Calculated properties

At the r2SCAN+rVV10 level, the LaI3(0 0 1) surface (Cmcm) (I termination above LaI) shows a change in distance of the outermost I atoms from the slab midplane on relaxation of 0.10 Å.

According to DFT-r2SCAN, the BaBi2O6(0001) surface (P-31m) (half a layer of Ba termination above 3 O) has a change in distance of the outermost Ba atoms from the slab midplane on relaxation of -0.49 Å.

According to DFT-r2SCAN, the MgZnO2(0 1 0) surface (Pna2_1) (MgZnO2 termination above MgZnO2, pattern: 2 of 2 that end so) has a change in distance of the outermost O atoms from the slab midplane on relaxation of -0.01 Å, a change in distance of the outermost Zn atoms from the slab midplane on relaxation of -0.26 Å and a change in distance of the outermost Mg atoms from the slab midplane on relaxation of -0.10 Å.

According to r2SCAN+U, a (1 1 0) slab of magnesiochromite (MgCr2O4) (half a layer of O termination above half a layer of Cr, half a layer of O and MgCrO2) has a change in distance of the outermost O atoms from the slab midplane on relaxation of -0.04 Å.